First-principles data

antifluorite Mg2Sn (Fm-3m), (111) surface / DFT-r2SCAN / surface energy γ 0.51 J/m²